DFT results

We ran GGA-PBEsol on rutile-type tungsten dioxide (+3% biaxial strain in the (001) plane, other dimensions held) and found that its density of states within about 0.2 eV of the Fermi level is 0.243 states/eV per atom.